Simulation summary

formula & symmetry & case & theory & remark & result & lab value \\
\hline
Pd$_2$RhTe$_2$Se & Pnma, No. 62 & - & PBEsol & - & net moment 0.00 μB/atom & - \\
cuprite copper(I) oxide & - & - & HSE06+D3 & - & computed least direct gap 2.07 eV; density 6.30 g/cm³ & band gap = 2.17 eV (300 K, direct), density = 6 g/cm³ (293 to 298 K) \\
CaHfN$_2$ & I4$_1$/amd, No. 141 & - & HSE06 & - & computed least direct gap 1.07 eV; computed band gap with spin-orbit coupling 1.01 eV & - \\
CsInHfBr$_6$ & F-43m, No. 216 & - & HSE06 & - & computed band gap 4.21 eV & - \\
Sc$_2$NiSi$_6$ & Cmmm, No. 65 & - & r2SCAN & - & volume 15.5 Å³/atom & - \\
wurtzite aluminum arsenide & - & - & r2SCAN & - & bulk modulus 76 GPa & AlAs (F-43m): bulk modulus = 75.3 GPa \\
double perovskite LiLa$_2$NbO$_6$(112) surface & - & - & r2SCAN & perhaps lowered by a distortion & surface energy 0.98 J/m2 & - \\
Co$_3$Ir(100) surface & Amm2, No. 38 & slab: large & r2SCAN & - & adsorption energy of O by r2SCAN 0.18 eV & - \\